ordered TaW₀.₅Mo₀.₅ [Fm3̄m], neutral tungsten on the tantalum site (WTa), periodic cell with 32 atoms by DFT-HSE06 → electronic density of states near the Fermi level (within about 0.4 eV) 0.612 states/eV per atom
ScTi₂InC [P2/m], substitutional zirconium impurity at the scandium site (ZrSc), 1 out of 6 by r²SCAN-L → electronic density of states near the Fermi level (within about 0.4 eV) 0.710 states/eV per atom